DFT results

Within ωB97M-V/C-PCM//B3LYP-D4, the breaking of the Ti-O bond in a cluster model of TiO2, Ti(OH)2F-OTi(OH)3, on reaction with HF2⁻ in the aqueous phase (3 extra explicit H2O, [etchant] = 1 M, incoming ligand coordinates to the metal first) (remark: this method missed its lab check; the change with temperature is unreliable; the metal has fewer neighbors than in many solids, so may react far more easily than its film; the metal may hold too few waters; ωB97M-V's barriers on metals are below measured ones; forms with a further bridge, which can be much lower, were left out) is found to have a log10 of the reaction rate per bond in 1/s from the Eyring equation at 80 °C with 1 M etchant of 3.8.

Si-Si bond oxidation by H2O2 in water (silicon cluster model Si(OH)3-SiH3) (3 more waters included explicitly, 1 mol dm⁻³ etchant, oxidation proceeds stepwise) was studied in LC-ωPBE-D3(BJ)/SMD//B3LYP-D4 (remark: this method missed its lab check; the change with temperature is unreliable), where its log10 of the reaction rate per bond in 1/s from the Eyring equation at 80 °C with 1 M etchant equals -7.4.

Within LC-ωPBE-D3(BJ)/SMD//B3LYP-D4, the Si–F bond-breaking reaction in the aqueous acid hydrolysis of SiH3-F by H3O⁺ (explicit solvation by 3 further H2O, 1 mol dm⁻³ etchant, by an associative mechanism) (remark: this method missed its lab check; the change with temperature is unreliable; probably too high, as the hydronium must stay beside the bond) is found to have a log10 of the reaction rate per bond in 1/s from the Eyring equation at 80 °C with 1 M etchant of 1.3 and a log10 of the reaction rate per bond in 1/s from the Eyring equation at 160 °C with 1 M etchant of 2.1.

Within ωB97M-V/C-PCM//B3LYP-D4, Si–C bond cleavage in the SiC or SiCO cluster model Si(OH)3-CH2SiH3 by OH⁻ in aqueous solution (explicit solvation by 6 further H2O, 1 mol dm⁻³ etchant, by an associative mechanism) (remark: this method missed its lab check; the change with temperature is unreliable; B3LYP-D4 and ωB97M-V disagree, so the saddle may be misplaced) is found to have a log10 of the reaction rate per bond in 1/s from the Eyring equation at 80 °C with 1 M etchant of -3.4.

Within LC-ωPBE-D3(BJ)/SMD//B3LYP-D4, H3PO4-induced splitting of Si(NH2)3-N(CH3)2 (SiCN model cluster) at its Si–N bond under aqueous conditions (explicit solvation by 3 further H2O, 1 mol dm⁻³ etchant, by an associative mechanism) (remark: this method missed its lab check; the change with temperature is unreliable; probably overstates the barrier, as another protonated group would leave first; ωB97M-V's Si-N barriers are far below those from measured etch rates) is found to have a log10 of the reaction rate per bond in 1/s from the Eyring equation at 80 °C with 1 M etchant of 5.2 and a log10 of the reaction rate per bond in 1/s from the Eyring equation at 160 °C with 1 M etchant of 6.7.

the aqueous cleavage of the In-P bond of InCl2(H2O)-PH2 (a cluster model of InP) by HBr (3 further explicit waters, etchant at 1 mol/L, its parts already together, a path on which the metal first binds the new group) was studied in PBE0-D3(BJ)/SMD//B3LYP-D4 (remark: this method missed its lab check; the change with temperature is unreliable; the metal has fewer neighbors than in many solids, so may react far more easily than its film; the metal may hold too few waters; ωB97M-V's barriers on metals are below measured ones), where its decadic logarithm of the Eyring–Polanyi rate per bond in s⁻¹ at 80 °C with the pre-formed etchant complex at 1 mol dm⁻³ equals 6.7.

Within LC-ωPBE-D3(BJ)/SMD//B3LYP-D4, the aqueous cleavage of the Ge-H bond of Ge(GeH3)2F-H (a cluster model of germanium) by F⁻ (3 further explicit waters, etchant at 1 mol/L, associative path) (remark: this method missed its lab check; the change with temperature is unreliable; ωB97M-V's barriers for Ge and SiGe are far above those from measured etch rates) is found to have a log10 of the reaction rate per bond in 1/s from the Eyring equation at 80 °C with 1 M etchant of -13.5.

the aqueous cleavage of the Si-C bond of SiF3-CH3 (a cluster model of a low-k organosilicate) by HF2⁻ (no further explicit waters, etchant at 1 mol/L, associative path) was studied in LC-ωPBE-D3(BJ)/SMD//B3LYP-D4 (remark: this method missed its lab check; the change with temperature is unreliable; with so few waters the separated reactants lie too high, so the etchant seems too reactive), where its log10 of the reaction rate per bond in 1/s from the Eyring equation at 80 °C with 1 M etchant equals -4.9.